formula, symmetry, system, theory, result
Sb4Se3Te3, "P1, triclinic", "neutral antisite Te on the Se sublattice (site 2 of 3), supercell size: 30 atoms", r²SCAN+D3(BJ), "avg. 1NN radial relaxation around the defect (+ outward, − inward) 0.043 Å; largest atomic shift in the host crystal 0.089 Å"
Ti3In, -, "(0001)-cut slab, thickness ≈ 7 Å, Sn substituted for the outermost In", PBEsol, net magnetization 0.52 μB per atom